First-principles data

tetragonal FeRh₂In (space group P4/mmm) (P4/mmm order with 33% unlike pairs) was studied in DFT (PBEsol), where its theoretical band gap equals 0.0 eV.
Within PET-OMat-S (machine-learned potential), tetragonal AuCu₅P (space group P4/mmm) is found to have a formation energy of 0.0 eV per atom.